Within PBEsol ΔSCF on r2SCAN+rVV10 geometries, a C atom (in C3H8N; bonded to 2 H, N and C; one of 2 alike) of reacted Hf(NEtMe)4 (split into C6H16HfN2 (on O and Si) and 2 × C3H8N (on Si)) on dried a-SiO₂ with strained, exposed Si atoms and 1.4 free OH groups per nm² (θ = 0.69 nm⁻²) (remark: not checked against measurements; one small patch, and a learned potential made the glass; the surface is metastable, as it has a lower form; other products may be lower) is found to have a shift in C 1s core binding energy relative to carbon attached to 2 H, N and another C in Hf(NMeEt)4 gas of 0.27 eV.
Within r2SCAN ΔSCF on r2SCAN+rVV10 geometries, a C atom (bonded to 3 H, and to Hf of the surface) of intact adsorbed InMe3 on F-terminated m-HfO₂(-111) (18.3 F nm⁻²) (θ = 0.76 nm⁻²) (remark: not checked against measurements; the surface is metastable, as it has a lower form; partly dissociated, with a bond stretched by over 18%; at best metastable, as a reacted form is lower; a bond of the surface opens) is found to have an E_B(C 1s) − E_B(C 1s, C bonded to 3 H and In in gas-phase InMe3) of 0.62 eV, an initial-state term of the C 1s BE shift, ref. C bonded to 3 H and In in gaseous InMe3 of 1.86 eV and a screening part of the carbon 1s chemical shift, ref. C bound to 3 H and In in gaseous TMIn of -1.24 eV.
Within r2SCAN ΔSCF on r2SCAN+rVV10 geometries, a C atom (in C6H18N3Zr; bonded to 3 H and N; one of 6 alike) of the adsorbed product of the step O-H* + Zr(NMe2)4 → O-Zr(NMe2)3* + HNMe2 on hydroxylated monoclinic ZrO₂(001) surface (7.5 bridging OH/nm²) (θ = 0.93 nm⁻²) (remark: not checked against measurements; the product may have lower forms) is found to have a core-electron binding-energy shift, C 1s, relative to C bonded to 3 H and N in Zr(NMe2)4 gas, averaged over 8 such sites of -0.46 eV, an initial-state part of the C 1s shift (relative to C bonded to 3 H and N in gaseous Zr(NMe2)4, a mean over 8 such atoms) of 0.54 eV and a final-state (screening) component of the C 1s core-level shift relative to C bonded to 3 H and one N neighbour in gaseous tetrakis(dimethylamido)zirconium, averaged over 8 such atoms of -1.00 eV.
A C atom (in C13H17HfO; bonded to H, 2 C and Hf; C-C 1.45 to 1.46 Å, C-Hf 2.49 Å) of the adsorbed product of the step O-H* + Hf(MeCp)2Me(OMe) → O-Hf(MeCp)2(OMe)* + CH4 on hydroxylated α-Al₂O₃(0001) (15.3 bridging OH/nm²) (θ = 0.73 nm⁻²) was studied in HSE06 ΔSCF on r2SCAN+rVV10 geometries (remark: not checked against measurements; the product may have lower forms), where its core-level C 1s binding-energy shift (relative to C bonded to H, 2 C and Hf in gaseous Hf(MeCp)2Me(OMe), a mean over 4 such atoms) equals -2.85 eV.